compound & symmetry & system & method & remark & result \\
\hline
3C-SiC & - & Pt in an interstitial position (Pt_i), 1E20 defects/cc, defect charge +2, free-carrier scattering off & PBEsol (partly with r²SCAN force constants) + T-matrix and Boltzmann transport & the same calculation in r2SCAN missed its lab check on dopants that give free carriers; the defect's scattering is probably a little low; may not be converged in the phonon mesh; from a small supercell, whose images affect the defect strongly & k_L (T = 300 K, boundary scattering length 20 nm) 26.1 W m-1 K-1; k_L (T = 300 K, boundary scattering length 100 nm) 50.4 W m-1 K-1; k_L (T = 300 K, boundary scattering length 1000 nm) 71.4 W m-1 K-1 \\
ZnInGaO4 & R3m & Na on In's site, ordered model, neutral, 1e20 defects/cm³, averaged over directions & HSE06 (partly with r²SCAN force constants) + T-matrix and Boltzmann transport & the same calculation in r2SCAN missed its lab check; the real, disordered material conducts heat much less well & lattice thermal conductivity κ_L at 300 K in the mass-only approximation for defect scattering 22.9 W m-1 K-1; κ_L (300 K, defect IFC perturbation only) 16.2 W m-1 K-1 \\
β-Ga2O3 & - & Mn-for-Ga substitution (Mn_Ga), octahedral Ga site, charge state +1, 3 unpaired electrons, no free-carrier scattering, direction-averaged & r²SCAN + T-matrix and Boltzmann transport & this method missed its lab check on dopants that give free carriers; the defect's scattering is probably a little low; leaves out scattering by the defect's spin or reorientation & lattice thermal conductivity κ_L (300 K, 1e17 defects/cm³) 18.7 W m-1 K-1; k_L (300 K, defect conc. 1e18 cm⁻³) 18.7 W m-1 K-1; phononic thermal conductivity at 300 K with 1 × 10¹⁹ defects per cubic centimetre 18.6 W m-1 K-1; phonon thermal conductivity at 300 K and a defect density of 1 × 10²⁰ cm⁻³ 17.8 W m-1 K-1; lattice thermal conductivity (LTC) with 1 × 10^21 defects/cm^3 at T = 300 K 13.7 W m-1 K-1 \\